Calculated properties

At the ωB97X-D3(BJ) level, the transition state of the gas-phase addition Ta((CH3)3CN)(N(CH3)2)3 + SiH4 → TaH(SiH3NC(CH3)3)(N(CH3)2)3 (singlet pathway) shows a distance between the Si and H atoms of the bond being broken of 1.60 Å, a MBO(Si–H) for the breaking bond of 0.59, a bond-forming Ta···H distance of 2.00 Å, a forming-bond Ta-H Mayer BO of 0.34, a bond-forming Si···N distance of 1.94 Å and a forming-bond Si-N Mayer BO of 0.61.